Calculated properties

DFT (PBEsol) gives rhombohedral NaN$_3$ (remark: without LO-TO splitting) a highest zone-center phonon frequency of 2251 cm⁻¹. DFT-LDA predicts that InSc$_5$N$_6$ (P4/mmm, #123) (remark: doubtful: it includes the strain energy of another functional's geometry) has a formation energy of -1.89 eV per atom. TASK predicts that TaNaO$_3$ (Pm$\bar{3}$m, #221) (at the lattice parameters of NaUO$_3$) (remark: doubtful) has a hole mass (harmonic mean over directions) of 1.870 m_e. HSEsol gives PdCo$_2$Fe$_2$Ni$_2$ (Pm, #6) (Pm chemical order, 46% hetero-pairs) a density of states within about 0.4 eV of the Fermi level of 0.376 states/eV per atom, a spin polarisation near the Fermi level of -43.85 % and a largest spin moment on one atom of 3.236 μB. DFT (PBEsol) predicts that AgCu2Bi4 (R-3m) (at 6 GPa) has a density of states within about 0.2 eV of the Fermi level of 0.408 states/eV per atom. r2SCAN meta-GGA gives SnMg$_4$Sr$_4$Sb$_3$ (Pm, #6) a formation energy of -0.75 eV per atom. DFT (PBEsol) gives Al$_6$AgCuLa$_6$Si$_4$ (P$\bar{6}$2m, #189) a formation energy of -0.57 eV per atom. HSE12 predicts that Sn$_2$LiCl$_5$ (P1, #1) has a theoretical smallest direct gap of 3.804 eV. DFT (PBEsol) gives Sn$_3$Y$_2$Si$_2$ (C2/m, #12) an elastic Debye temperature of 242.2 K. PET-OMAD-S (machine-learned potential) gives GaZn$_2$Y (Cmcm, #63) (remark: without LO-TO splitting) a highest zone-center phonon frequency of 219 cm⁻¹. DFT-LDA predicts that MoPd3Si2 (P4/mmm) has a density of states within about 0.2 eV of the Fermi level of 0.629 states/eV per atom. MACE-MPA-0 (machine-learned potential) predicts that Ir2Cu (P2/m) has a volume of 13.7 Å³ per atom. PET-OMAD-S (machine-learned potential) gives SnSr$_2$As$_2$ (Immm, #71) (remark: without LO-TO splitting) a highest zone-center phonon frequency of 203 cm⁻¹. MACE-MPA-0 (machine-learned potential) predicts that Ge$_6$SnS$_3$Se$_4$ (Cm, #8) (remark: without LO-TO splitting) has a highest zone-center phonon frequency of 243 cm⁻¹. r2SCAN meta-GGA predicts that Zn$_2$FeMn (I4/mmm, #139) (under 3 GPa pressure) has an elastic constant C12 of 120.3 GPa, an elastic constant C13 of 102.8 GPa, an elastic constant C33 of 168.8 GPa, an elastic constant C44 of 106.8 GPa, a largest spin moment on one atom of 3.513 μB and a Poisson's ratio (Hill average) of 0.279. DFT (PBEsol) gives PdMo (Pmma, #51) ((100) plane strained biaxially by +3%) a volume of 15.3 Å³ per atom.